{"formula": "amorphous InGaZnO4 quenched at 3 K/ps", "case": "Zn atom (bonded to 4 O; to 5 O without the defect; 3.26 Å from the defect) at interstitial H (charge -1; as H on metal; nearest metals Zn at 1.7 Å, Ga at 1.8 Å, Ga at 3.0 Å, Zn at 3.3 Å and Ga at 3.3 Å)", "xc": "r²SCAN", "remark": "not checked against measurements; a learned potential made the glass; usually not the lowest form at this charge; includes a lasting rearrangement of the glass; without the cell's charged background, about 0.2 eV higher per unit of positive charge; with the core hole its sign may differ", "initial-state Zn 1s binding-energy shift (relative to its element's mean in the defect-free film) [eV]": -0.17, "initial-state Zn 1s binding-energy shift (relative to the same atom without the defect) [eV]": -0.17}